Q: What does PET-OMAD-S (machine-learned potential) give for Pb$_3$ZnSTe$_2$Se [Pm, no. 6]?
A: The incompressibility is 29 GPa.

Task: estimate the PBEsol result for Ga$_2$Al$_2$PAs$_3$ [Pmm2, no. 25].
Answer: incompressibility 74 GPa

Q: What does PBEsol give for chalcopyrite AGSe?
A: The incompressibility is 60 GPa.
Experiment gives it a bulk modulus of 59.8 GPa (chalcopyrite).

Task: estimate the MACE-MPA-0 (machine-learned potential) result for ZrNb$_4$Mn$_5$ [P4/mmm, no. 123].
Answer: incompressibility 203 GPa

Task: estimate the PET-OMAD-S (machine-learned potential) result for ZrNbCN [P3m1, no. 156].
Answer: incompressibility 246 GPa

Task: estimate the MACE-MPA-0 (machine-learned potential) result for PtNi3Al6 [P3m1].
Answer: incompressibility 145 GPa

Task: estimate the PET-MAD-S 1.6 (machine-learned potential) result for YAsS [Pnma, no. 62].
Answer: incompressibility 85 GPa

Q: What does PBEsol give for Co2NiAgAl4 [Cmmm]?
A: The incompressibility is 161 GPa.

Q: What does PET-OMAD-S (machine-learned potential) give for Mg$_3$La$_2$Zn$_3$ [R3m, no. 160]?
A: The incompressibility is 46 GPa.

Q: What does PET-OMat-S (machine-learned potential) give for Sn$_3$GeSi$_2$ [Cm, no. 8]?
A: The incompressibility is 49 GPa.

Q: What does PBEsol give for Cs$_2$OsO$_2$F$_4$ [C2/m, no. 12]?
A: The incompressibility is 22 GPa.

Task: estimate the PET-OMat-S+D3(BJ) (machine-learned potential) result for Rb$_2$KRhCl$_6$ [P$\bar{3}$m1, no. 164].
Answer: incompressibility 10 GPa

Task: estimate the PET-MAD-S 1.6+D3(BJ) (machine-learned potential) result for As5P [Aem2] (remark: doubtful: it relaxed to a cell whose proportions differ from the given one's by over 8%).
Answer: incompressibility 26 GPa

Task: estimate the r2SCAN result for Sr$_2$Zr$_3$O$_8$ [C2/m, no. 12].
Answer: incompressibility 115 GPa

Q: What does r2SCAN give for WNi$_2$ [P6/mmm, no. 191]?
A: The incompressibility is 278 GPa.

Q: What does PBEsol give for Li3PS3O [Cm]?
A: The incompressibility is 35 GPa.